Simulation summary

Calculations on the etch step (*Ge)SiCl3 + *Ge-Cl → *Ge-*Ge + SiCl4(g) (SiCl4 leaving, with a neighbour's Cl; once the site has reacted with 2 Cl2; Ge in place of three of the site's Si neighbours) on silicon (100)-(2×1) with a single chlorine on each dimer atom (A = 1.18 nm² per surface cell) with r2SCAN+rVV10 (remark: this method missed its lab check on barriers; includes the strain of a crowded layer; other bonds change too) yield a reverse activation barrier relative to the adsorbed products of 1.62 eV. Calculations on the etch step (*NH)3SiF + HCl(g) → (*NH)2SiClF + *NH2 (HCl breaking the Si-N back bond; NH in place of three of the site's O neighbours) on hydroxylated α-cristobalite SiO2(101) with 4.9 single silanols per nm² (A = 1.63 nm² per surface cell) with ωB97M-V//r2SCAN+rVV10 with a CCSD(T) cluster correction (remark: r2SCAN+rVV10 missed its lab check on barriers; a higher saddle may lie on the way; the saddle covers only a later part of the step; the saddle covers only part of the step) yield an E_TS − E_intermediate for the reverse step of 0.28 eV. With r2SCAN+rVV10, we obtain for the etch step *Hf + *OH + HCl(g) → *Hf-Cl + H2O(g) (HCl turning OH into H2O) on hydroxylated monoclinic HfO2(-111), with 2.3 terminal OH and 2.3 bridging OH per nm² (1.31 nm² cell) (remark: not checked against measurements; a barrierless path may exist; a lower path may exist; other bonds change too) a reverse activation barrier relative to the adsorbed products of 0.86 eV. With r2SCAN+rVV10, we obtain for the etch step *TiF2 + HF(g) → *TiF2-F + H (on 1 F) (HF splitting its H-F bond) on fluorinated anatase TiO2(101), with 5.2 terminal F and 5.2 bridging F per nm² (1.16 nm² cell) (remark: not checked against measurements; other bonds change too; the product isn't quite the equation's) a reverse activation energy of 0.69 eV. With HSE, we obtain for an O dangling bond (backed by one Si) near the interface of SiO2 on Si(001) (3.8 Å into the amorphous SiO2 from interface 1, total charge 0, reaction: O-H + H′2 → O-H′ + HH′) (remark: one path at one site in one model; this method missed its lab check) a reverse activation energy of 2.88 eV. With r²SCAN, we obtain for a Ga dangling bond back-bonded to three N atoms near the interface of SiO2 on the polar faces of GaN (0.7 Å into the GaN from interface 1, the Ga face, (0001), of GaN against SiO2, total charge 0, reaction: among the atoms of Ga• + HCl, a step that breaks O-H and forms Ga-Cl) (remark: one path at one site in one model; a more direct path may be much lower; a doubtful saddle; no saddle lies above both ends; the products have a lower arrangement; not checked against measurements) a reverse activation energy of 0.00 eV. Calculations on the •Ge≡Ge3 defect near the GeO2/Ge(001) interface (1.5 Å into the Ge from interface 2, total charge 0, reaction: Ge• + H2 → Ge-H + H) with HISS (remark: one path at one site in one model; the released atom ends up bonded, not free; not checked against measurements) yield a reverse activation energy of 0.20 eV. With HSE06-D3(BJ)//r2SCAN+rVV10 with a CCSD(T) cluster correction, we obtain for the reaction SiH3CH3(g) + H* → SiH2CH3* + H2(g) (exchange with a surface group; the two bonds swap partners) at a surface Ge atom next to Si on H:Si(001)-2×1 (lateral cell size 2.36 nm²) (remark: not checked against measurements; a state may be no true minimum) an activation barrier for the reverse reaction, starting from the adsorbed products of 2.47 eV. Calculations on a C DB with three Si nearest neighbours near the interface of SiO2/4H-SiC, polar faces (0.8 Å into the 4H-SiC from interface 2, the C face, (000-1), of 4H-SiC against SiO2, total charge +1, reaction: C-H → bare C + H in a nearby bond) with r²SCAN (remark: one path at one site in one model; the bonds that change differ from those named; the same calculation in HSE06 missed its lab check) yield a reverse activation energy of 0.94 eV. Calculations on near-interface V_O in a HfO2/SiO2/Si(001) heterostructure (0.7 Å into the amorphous SiO2 from interface 1, the upper (001) face of Si against SiO2, total charge 0, reaction: Si-Si + HF → Si-F + H-Si) with r²SCAN (remark: one path at one site in one model; an end point may not be fully relaxed; not checked against measurements) yield a reverse activation energy of 2.80 eV. With r²SCAN, we obtain for a Si dangling bond (backed by three Si) near the interface of SiO2 on Si0.75Ge0.25(001) strained to Si (0.8 Å into the Si0.75Ge0.25 from interface 2, total charge 0, reaction: Si-H → bare Si + H in a nearby bond) (remark: one path at one site in one model; the products have a lower arrangement; the same calculation in HSE06 missed its lab check) a reverse activation energy of 0.50 eV and a total-energy change from initial to final state of 1.84 eV. Calculations on the reaction N-H* + SiMe3(NEt2) → N-SiMe3* + HNEt2 (first ligand exchange) on β-Si3N4(0001) with 6.0 NH2 and 6.0 NH per nm² (1.50 nm² cell) with ωB97M-V//r2SCAN+rVV10 with a CCSD(T) cluster correction (remark: r2SCAN+rVV10 missed its lab check on barriers; a higher saddle may lie on the way; the by-product is still bonded) yield an E_a,rev (from adsorbed products) of 0.20 eV. Calculations on the etch step (*Ge)GeF3 + HF(g) → *GeH + GeF4(g) (HF breaking the last Ge-Ge back bond; once the site has reacted with 2 HF) on germanium (100) surface in the 2×1 reconstruction with one hydrogen atom at each end of every dimer (1.28 nm² slab model) with r2SCAN+rVV10 (remark: this method missed its lab check on barriers; a lower path may exist; may include the relief of strain in an etched pit) yield an E_a,rev (from adsorbed products) of 1.19 eV. Calculations on vacant O site near the boundary between non-crystalline SiO2 and non-crystalline InGaZnO4 (model 2) (5.4 Å into the amorphous SiO2 from interface 1, total charge 0, reaction: Si-Si + a free H atom → Si• + H-Si, or a bridge of H) with r2SCAN+rVV10 (remark: one path at one site in one model; a doubtful saddle; no saddle lies above both ends; not checked against measurements) yield a reverse activation energy of 1.07 eV. Calculations on oxygen vacancy (V_O) close to the interface between amorphous Al2O3 and amorphous In3GaZn2O8 (1.4 Å into the amorphous Al2O3 from interface 2, total charge 0, reaction: the O vacancy + H2 → 2 H on its cations) with r²SCAN (remark: one path at one site in one model; not checked against measurements) yield a reverse activation energy of 2.29 eV. Calculations on a Si dangling bond (back-bonded to two Ge and one Si) near the HfO2/SiO2/Si0.75Ge0.25(001) interface with Si0.75Ge0.25 strained to Si (0.6 Å into the Si0.75Ge0.25 from interface 4, the lower (001) face of Si0.75Ge0.25 against SiO2, total charge +1, reaction: Si-H + H on an anion → bare Si + H2) with HSE (remark: one path at one site in one model; an end point may not be fully relaxed; the path dips below its end; this method missed its lab check) yield a reverse activation energy of 0.50 eV and a total-energy change from initial to final state of -0.03 eV.